[r2SCAN] amorphous InGaZnO4, O atom (bonded to 2 In and 1 Ga; 3.28 Å from the defect) at interstitial H (charge +1; as a hydroxyl; nearest metals Ga at 2.5 Å, Zn at 2.5 Å, Zn at 2.5 Å, Zn at 2.6 Å and Ga at 3.0 Å) (remark: such values missed their lab check; a learned potential made the glass): quadrupole coupling C_Q of ¹⁷O = 4.99 MHz, field-gradient asymmetry η = 0.38